Calculated properties

Calculations on BH2N(CH3)2 on W(110) with rev-vdW-DF2 yield a minimum adsorbate–surface B–W distance of 2.30 angstrom, a minimum adsorbate–surface H–W distance of 1.94 angstrom, a minimum adsorbate–surface N–W distance of 2.27 angstrom, a boron–hydrogen bond length in the adsorbate of 1.30 angstrom, a boron–nitrogen bond length in the adsorbate of 1.52 angstrom and a nitrogen–carbon bond length in the adsorbate of 1.48 angstrom.

With r2SCAN+rVV10, we obtain for a freestanding (101)-oriented tetragonal Hf0.5Zr0.5O2 (P42/nmc) thin film with a thickness of 5 cation layers (indexed using lattice parameters 3.6, 3.6 and 5.2 Å, Hf planes alternating with Zr planes, 4 additional peroxidic O per 45 Å² on each of the two surfaces) (remark: not checked against measurements; it may have no barrier to the lower form; only metastable) a bulk-referenced out-of-plane strain between cation planes 1 and 2 (labeled from the higher-vacuum-level side) of 5.4 %, a bulk-referenced out-of-plane strain between cation planes 2 and 3 (labeled from the higher-vacuum-level side) of 1.6 %, a bulk-referenced out-of-plane strain between cation planes 3 and 4 (labeled from the higher-vacuum-level side) of 1.4 % and a bulk-referenced out-of-plane strain between cation planes 4 and 5 (labeled from the higher-vacuum-level side) of 3.3 %.

With ωB97M-V//ωB97X-D3(BJ), we obtain for gaseous Hf(MeCp)Me⁻ (doublet, anion of: methyl(methylcyclopentadienyl)hafnium) an electronic energy of the S = 3/2 state relative to the S = 1/2 state of 0.62 eV.

With LAK on r2SCAN geometries, we obtain for an O atom (bonded to 2 In and 1 Zn at 1.95 to 2.10 Å) in In-Ga-Zn oxide (amorphous, 1:1:4 metal atomic ratio) (no defects, quench #2) (remark: such values missed their lab check; a learned potential made the glass) a ¹⁷O quadrupolar coupling constant C_Q of 3.64 MHz.

With rev-vdW-DF2, we obtain for platinum replacing one silicon atom 4.6 Å beneath the C54-phase TiSi2(131) surface terminated by silicon and titanium (axes chosen so that a < b < c) a height of Pt relative to the top atomic plane of the clean surface of -4.51 angstrom, a shift of Pt from its lattice site of 0.08 angstrom, a shortest Pt–Si distance of 2.53 angstrom, a shortest Pt–Ti distance of 2.61 angstrom, a Bader charge on Pt of -1.34 e and a maximum relaxation distance of any host atom of 0.11 angstrom.

With r2SCAN, we obtain for AlN (wurtzite), Ga content 50% of cation sites (zero pressure, one Al24Ga24N48 SQS, single-domain state) (remark: the same calculation in r2SCAN+rVV10 missed its lab check) a piezoelectric strain constant d33 of 3.3 pm/V, a piezoelectric strain constant d31 of -1.6 pm/V, a piezoelectric strain constant d15 of -2.9 pm/V and a d33,f (clamped film, along c) of 2.56 pm/V.

Calculations on PdH (space group Fm-3m) (r2SCAN structure) with LAK + Boltzmann transport with a constant mean free path (remark: not checked against measurements; the lattice has imaginary phonons at 295 K in one or more functionals) yield a transverse Lorentz-force magnetoresistance Δρ/ρ (mean over three axes, B × MFP = 100 T nm) of 0.033 %, a transverse Lorentz-force magnetoresistance Δρ/ρ (mean over three axes, B × MFP = 1000 T nm) of 2.7 %, a longitudinal Lorentz-force magnetoresistance Δρ/ρ_0 (three-axis mean, B × mean free path = 100 T nm) of 0.089 % and a longitudinal Lorentz-force magnetoresistance Δρ/ρ_0 (three-axis mean, B × mean free path = 1000 T nm) of 7.9 %.

With HSE06, we obtain for Ga on Ca's site in CaF2 (space group Fm-3m) (with the pure elements as reservoirs) (remark: not checked against measurements) a defect formation energy at mid-gap of 5.21 eV, a most stable charge state with the Fermi level at midgap of 1 e, a defect formation energy at the valence band maximum (q = +1) of 0.49 eV and a defect formation energy at the valence band maximum (q = -1) of 12.24 eV.

With r2SCAN + T-matrix and Boltzmann transport, we obtain for interstitial F in C (space group Fd-3m) (charge +1, no free-carrier scattering, 1e20 defects/cm³) (remark: this method missed its lab check on dopants that give free carriers; rough, as an atom is too loosely held to be harmonic) a lattice thermal conductivity κ_L at room temperature for a boundary mean free path of 20 nm of 66.3 W/mK, a lattice thermal conductivity κ_L at room temperature for a boundary mean free path of 100 nm of 198 W/mK and a lattice thermal conductivity κ_L at room temperature for a boundary mean free path of 1000 nm of 463 W/mK.

Calculations on substitutional tantalum on an titanium site in a-TiSi (mean across local environments, one per site) with r2SCAN (remark: not checked against measurements; a learned potential made the glass; sites were chosen for an easy hop of the host's atom) yield an attractive interaction energy with a neighbouring Ti vacancy (negative if repulsive) of 0.01 eV, an E_m (hop into adjacent Ti vacancy) of 1.23 eV and a vacancy-hop activation energy relative to Ti self-diffusion (migration barrier difference minus binding energy) of 0.31 eV.

Calculations on benzene adsorbed on bare θ-TaN(0001), ending in Ta (coverage 1.12 per nm², intact) with r2SCAN+rVV10 (remark: the surface is metastable, as it has a lower form) yield a net Bader charge of the adsorbate of -2.62 e and a ΔWF on adsorption of -1.68 eV.

With r2SCAN+rVV10, we obtain for the reaction Hf* + 4 F* + 2 H2(g) → Hf vacancy + HfH2F2(g) + 2 HF(g) at a top Hf atom (originally bonded to 5 F and 1 O) on amorphous HfO2 (6.7 F nm⁻²) (1.19 nm² supercell) (remark: this method missed its lab check on which materials etch; one patch of a glass that a learned potential made; the surface is metastable, as it has a lower form) an overall reaction energy, normalized per atom removed of 8.82 eV.